Calculated properties

Within binary-encounter-Bethe (BEB) theory on G0W0 levels//ωB97X-D3(BJ), gaseous ScEtCl2 (name: dichloro(ethyl)scandium) (remark: not checked against measurements) is found to have a peak total electron-impact ionization cross section of 16.7 Å² and an electron energy at the peak of the ionization cross section of 70 eV.
A Be–Mg defect pair (Be_Si–Mg_Si) in 4H-SiC (hh configuration (hexagonal Si site + hexagonal Si site), total magnetic moment 2 μB for q = 0 and 1 μB for q = -1, metastable configuration for q = -1) was studied in DD-r2SCAN (remark: the spin is unsure; such values missed their lab check), where its relaxation energy (charge 0, from the geometry of charge -1) equals 0.33 eV, its Huang Rhys factor (charge 0, from the geometry of charge -1) equals 4.8, its effective phonon energy (charge 0, along the 0/-1 configuration coordinate) equals 58 meV, its relaxation energy (charge -1, from the geometry of charge 0) equals 0.33 eV, its Huang Rhys factor (charge -1, from the geometry of charge 0) equals 4.5 and its effective phonon energy (charge -1, along the 0/-1 configuration coordinate) equals 64 meV.
Within HSE06 at r2SCAN's lattice, a Si–vacancy defect pair (Si_In–Va_P) in zinc-blende InP (space group F-43m) (defect charge 0, Cs point symmetry) is found to have a mean distance from Si to 3 P neighbours (for the defect's Si, 64-site cell, one k-point) of 2.374 Å.
One impact of a neutral 50 eV Ar atom on bare Cu(111) slab (normal incidence, aim line 1.39 Å off one topmost Cu and 1.43 Å off a second topmost Cu, 0 K, frame of greatest force on the projectile) was studied in r2SCAN molecular dynamics (remark: one trajectory, not a mean), where its force on the projectile equals 48.8 eV/Å, its distance from the projectile to the nearest Cu atom equals 1.45 Å, its depth of the projectile (below the host's highest atom, negative above it) equals 0.82 Å and its kinetic energy of the projectile equals 1.74 eV.